DFT-PBEsol predicts that VIr$_{3}$ (space group Pm$\bar{3}$m) has a density of states within about 0.4 eV of the Fermi level of 0.667 states/eV per atom.